Calculated properties

Crystal & Symmetry & Method & Result \\
\hline
BiCu$_{2}$O$_{6}$P & Pnma, orthorhombic & r²SCAN+U & mean Bader basin volume V$_{Bader}$ of Bi 18.9 Å3; mean Bader basin volume V$_{Bader}$ of Cu 9.9 Å3; mean Bader basin volume V$_{Bader}$ of P 2.8 Å3; mean Bader basin volume V$_{Bader}$ of O 13.0 Å3 \\
AuSbO4 & Cc & DFT-r2SCAN & mean Bader basin volume V$_{Bader}$ of Au 15.4 Å3; mean Bader basin volume V$_{Bader}$ of Sb 9.5 Å3; mean Bader basin volume V$_{Bader}$ of O 12.0 Å3 \\
Sn$_{4}$Pt$_{2}$Ba$_{3}$ & C2/m, monoclinic & DFT-r2SCAN & mean Bader basin volume V$_{Bader}$ of Ba 29.2 Å3; mean Bader basin volume V$_{Bader}$ of Pt 31.1 Å3; mean Bader basin volume V$_{Bader}$ of Sn 32.1 Å3 \\
TiTa2Pt & Ama2 & DFT-r2SCAN & mean Bader basin volume V$_{Bader}$ of Ti 10.3 Å3; mean Bader basin volume V$_{Bader}$ of Ta 16.2 Å3; mean Bader basin volume V$_{Bader}$ of Pt 24.1 Å3 \\
GaZn$_{6}$NiSr$_{2}$ & R$\bar{3}$m, rhombohedral & DFT-r2SCAN & mean Bader basin volume V$_{Bader}$ of Sr 21.2 Å3; mean Bader basin volume V$_{Bader}$ of Ni 17.1 Å3; mean Bader basin volume V$_{Bader}$ of Zn 19.6 Å3; mean Bader basin volume V$_{Bader}$ of Ga 24.4 Å3 \\
Al$_{13}$Mn$_{4}$Si$_{4}$ & F$\bar{4}$3m, cubic & DFT-r2SCAN & mean Bader basin volume V$_{Bader}$ of Mn 20.1 Å3; mean Bader basin volume V$_{Bader}$ of Al 11.3 Å3; mean Bader basin volume V$_{Bader}$ of Si 21.2 Å3 \\
Cs2Ag2PuTe4 & C2/m & r²SCAN+rVV10 & mean Bader basin volume V$_{Bader}$ of Cs 38.7 Å3; mean Bader basin volume V$_{Bader}$ of Ag 22.3 Å3; mean Bader basin volume V$_{Bader}$ of Pu 22.2 Å3; mean Bader basin volume V$_{Bader}$ of Te 42.7 Å3 \\
AgGa4 & Imma & DFT-r2SCAN & mean Bader basin volume V$_{Bader}$ of Ag 18.6 Å3; mean Bader basin volume V$_{Bader}$ of Ga 17.4 Å3 \\